Simulation summary

Q: What does r2SCAN+rVV10 give for C12H17N3O7 [P-1]?
A: The electron mass (at 8° from [110]) is 2.4 m_e and the electron mass (at 5° from [1−10]) is 5.5 m_e.

Q: What does r2SCAN meta-GGA give for Sr2Ir3Zn2 [C2/m]?
A: The volume is 20 Å³/atom.

Task: estimate the r2SCAN meta-GGA result for C8H14F3PS [P-1].
Answer: r2SCAN gap without the coupling 4.37 eV

Q: What does r2SCAN meta-GGA give for SrLa3Zn2 [#123]?
A: The formation energy is -0.2 eV/atom.

Q: What does r2SCAN+rVV10 give for Ca8SbAs5 [#82]?
A: The shear modulus is 23.0 GPa, the Young's modulus is 59.7 GPa, the Poisson ratio is 0.30, the density is 3.75 g/cm³, the hydrostatic bulk modulus is 48.5 GPa and the universal anisotropy index is 1.1.

Q: What does r2SCAN+rVV10 give for Ca8As5H [#82]?
A: The formation energy is -1.3 eV/atom.

Q: What does r2SCAN meta-GGA give for BaPd4P2 [#65]?
A: The colour CIELAB (L*) is 72, the colour CIELAB (a*) is 1, the colour CIELAB (b*) is -2 and the colour CIELAB (C*) is 2.

Q: What does r2SCAN meta-GGA give for FePd4CuGa2 [#123]?
A: The mean Bader basin volume (Fe) is 10.6 Å³, the mean Bader basin volume (Pd) is 16.4 Å³, the mean Bader basin volume (Cu) is 11.2 Å³ and the mean Bader basin volume (Ga) is 11.9 Å³.

Q: What does r2SCAN meta-GGA give for Ti6TaAl5 [#65]?
A: The width of hyperbolic range is 0.00 eV and the mean interband ε2 from 800 to 2500 nm is 37.

Task: estimate the r2SCAN meta-GGA result for Na4UHf3S8 [#166].
Answer: mean Bader basin volume (Na) 8.9 Å³, mean Bader basin volume (U) 19.8 Å³, mean Bader basin volume (Hf) 13.5 Å³ and mean Bader basin volume (S) 28.6 Å³

Task: estimate the r2SCAN meta-GGA result for LaSc4Pd5 [#123].
Answer: elastic constant (C11) 154 GPa, elastic constant (C12) 88.9 GPa, elastic constant (C13) 78.1 GPa, elastic constant (C33) 188 GPa, elastic constant (C44) 30.9 GPa and elastic constant (C66) 42.1 GPa

Task: estimate the r2SCAN meta-GGA result for TiRuO4 [#65].
Answer: electrons per atom (filled shells, Ti 3d) 1.9, band centre from the Fermi level (filled shells, Ti 3d) -5.16 eV, electrons per atom (filled shells, Ru 4d) 5.8, band centre from the Fermi level (filled shells, Ru 4d) -3.81 eV, electrons per atom (filled shells, O 2p) 4.9 and band centre from the Fermi level (filled shells, O 2p) -4.71 eV

Q: What does HSE06 hybrid DFT give for Au3GaBi2 [Imm2]?
A: The calculated band gap with spin-orbit coupling is 0.00 eV.

Q: What does r2SCAN meta-GGA give for AgIrF6 [#12]?
A: The largest spin moment within a sphere is 0.83 μB.

Task: estimate the r2SCAN meta-GGA result for Zn (zinc) [#194].
Answer: width of hyperbolic range 0.00 eV and mean interband ε2 from 800 to 2500 nm 12

Q: What does r2SCAN meta-GGA give for Pd6Au5Te [#71]?
A: The mean interband ε2 from 800 to 2500 nm is 44.

Q: What does r2SCAN+rVV10 give for Rb3CuSe2 [#167]?
A: The electron density of states mass is 0.38 m_e, the effective density of conduction states at 300 K is 5.9e+18 per cm³, the distance to the next conduction band is 1.14 eV, the hole mass is 17 m_e, the hole density of states mass is 18 m_e and the effective density of valence states at 300 K is 2e+21 per cm³.

Task: estimate the r2SCAN+rVV10 result for C8H14INO2Si [P21].
Answer: mean electron effective mass 17.00 m_e

Q: What does r2SCAN meta-GGA give for Na6BiF12 [#2]?
A: The nearest neighbours (Bi–F) is 2.00 Å, the nearest neighbours (F–F) is 2.00 Å and the nearest neighbours (Na–F) is 2.16 Å.

Task: estimate the r2SCAN meta-GGA result for Y5PdGa2 [#55].
Answer: reflectance (450 nm) 44 %, reflectance (550 nm) 51 %, reflectance (633 nm) 57 % and reflectance (650 nm) 57 %

Task: estimate the r2SCAN+rVV10 result for La6IrTe5 [C2/m].
Answer: net spin moment (with spin-orbit coupling) 1.17 μB per formula unit

Q: What does r2SCAN meta-GGA give for V3W3Al2 [#25]?
A: The net magnetic moment is 0.1 μB/atom.

Task: estimate the HSE06 hybrid DFT result for Ag2As2O7 [#227].
Answer: calculated least direct gap 0.97 eV

Task: estimate the r2SCAN+rVV10 result for C8H16N6O6S2 [#2].
Answer: formation energy -0.5 eV/atom